Simulation summary

TiO₂:Sc,F (rutile, 2 Sc_Ti + 2 F_O in 8 f.u.), space group P1, lowest-energy configuration sampled, fully relaxed at zero pressure, a ≤ b in the parent rutile frame by PBEsol on r2SCAN+rVV10 geometries (remark: not checked against measurements) => average scandium Born charge along a 4.09 e, site-averaged b-axis Born effective charge of scandium 4.10 e, average c-axis Born charge of scandium 4.98 e, average titanium Born charge along a 5.60 e, site-averaged b-axis Born effective charge of titanium 5.56 e, average c-axis Born charge of titanium 6.55 e